Simulation summary

We ran GAM on Hf3VC4 (Pm-3m) and found that its bulk modulus B is 234 GPa.

We ran r2SCAN on Cd3 S1 Te4 Zn2 (No. 8) and found that its harmonic mean of the directional hole effective masses is 0.243 m_e.

We ran r2SCAN on Hg1 S2 Se2 Zn3 (No. 160) (remark: without LO-TO splitting) and found that its highest Γ-point phonon frequency is 324 cm⁻¹.

We ran HSEsol on Cd1 S3 Zn2 (No. 157) and found that its calculated Eg is 2.66 eV.

We ran HSE06 on Co4 Ga1 Nb1 (No. 216) and found that its DOS within ~0.2 eV of EF is 0.556 states/eV per atom, its VRH shear modulus G is 89.71 GPa, its VRH-averaged elastic modulus E is 239.7 GPa, its elastic modulus C11 is 349.6 GPa, its elastic modulus C12 is 191.0 GPa and its elastic modulus C44 is 97.41 GPa.

When Ag1 K2 Nb1 O4 (No. 82) (cell parameters taken from K2NaNbO4) is calculated with HISS+SOC, the calculated Eg (direct) is 5.030 eV.

We ran PBEsol on As1 Os1 Sb1 (No. 31) and found that its mean atomic volume is 19.0 Å³ per atom.

When Hf2 N3 Ru1 (No. 71) is calculated with r2SCAN, the mean atomic volume is 11.1 Å³ per atom.

We ran HSE06 on Ca4 H1 I1 N2 (No. 166) and found that its calculated Eg (direct) is 3.257 eV.

When Hf1 Mo2 N4 Nb1 (No. 25) is calculated with OFR2 (remark: doubtful: the average over energy may be far from the value at the Fermi level itself, and can even change the other way), the DOS within ~0.2 eV of EF is 0.305 states/eV per atom.

When Si1 Ti1 V1 (No. 129) (uniaxial [100] strain of -2%) is calculated with HSE06, the calculated Eg is 0.00 eV.

When Hf1 O8 P2 Sr1 (No. 12) is calculated with r2SCAN (remark: without LO-TO splitting), the highest Γ-point phonon frequency is 1210 cm⁻¹.